DFT results

IrPtGe (F-43m), neutral Ge-on-Pt antisite, 24-atom cell
functional: HSE06
density of states within about 0.4 eV of the Fermi level: 0.211 states/eV per atom

RhCo₂Ag (P3m1, #156), Zn substitutional on Co (Zn_Co) (next to 9 Co and 3 Rh), substitution level 1/18
functional: r2SCAN
remark: doubtful: the cells may differ in a second way, such as a distortion that only some of them made, so their differences needn't come from the stated change
density of states within about 0.4 eV of the Fermi level: 0.703 states/eV per atom

Pt₂Ge (P31m, #157), Ni substitutional on Pt (Ni_Pt) (11-fold site), substitution level 1/18
functional: PBEsol
density of states within about 0.4 eV of the Fermi level: 0.250 states/eV per atom

Pd3SbO8 (R-3m), neutral O interstitial, 24-atom cell
functional: PBEsol
density of states within about 0.4 eV of the Fermi level: 0.435 states/eV per atom

ScMn₄Al₈ (C2/m, #12), Zn substitutional on Al (Zn_Al) (12-fold site), substitution level 1/16
functional: r2SCAN
density of states within about 0.4 eV of the Fermi level: 0.604 states/eV per atom

Rh₅PtAl₆ (C2/m, #12)
functional: r²SCAN+SOC
density of states within about 0.4 eV of the Fermi level: 0.314 states/eV per atom

MgPt₅As (P4/mmm, #123)
functional: PBEsol
density of states within about 0.4 eV of the Fermi level: 0.437 states/eV per atom

W₂Mo₄C₅Si (P3m1, #156), Sn substitutional on Si (Sn_Si), substitution level 1/4
functional: HSEsol
density of states within about 0.4 eV of the Fermi level: 0.288 states/eV per atom

LiGe₂As₃ (Imm2, #44)
functional: PBEsol
density of states within about 0.4 eV of the Fermi level: 0.116 states/eV per atom
shear modulus (Hill average): 21.68 GPa
Young's modulus (Hill average): 56.33 GPa
Poisson's ratio (Hill average): 0.299
longitudinal speed of sound in a polycrystal: 4.070 km/s
transverse speed of sound in a polycrystal: 2.178 km/s

Y₃InN₂ (P6₃/mmc, #194), Bi substitutional on Y (Bi_Y) (3-fold site), substitution level 1/18
functional: r2SCAN
density of states within about 0.4 eV of the Fermi level: 0.296 states/eV per atom

Sc3Au2Cu (P-3m1)
functional: WC
density of states within about 0.4 eV of the Fermi level: 0.846 states/eV per atom

Au5In5Sn2Bi3 (R3m), Pt substituting for Au (next to 3 Bi, 2 In and 3 Sn), 20% Pt
functional: r²SCAN-L
density of states within about 0.4 eV of the Fermi level: 0.409 states/eV per atom